Simulation summary

crystal & case & functional & remark & free-surface segregation energy, ΔE$_{seg}$^FS, relative to substitutional solute in bulk Ir, for the lowest-energy site on either fracture surface (negative = segregation favored) [eV] \\
\hline
Mo at the Σ5 (210)[001] symmetric tilt grain boundary in fcc Ir & one solute atom per 0.83 nm² & DFT (r2SCAN) & not checked against measurements; the fracture surfaces are metastable & -0.19 \\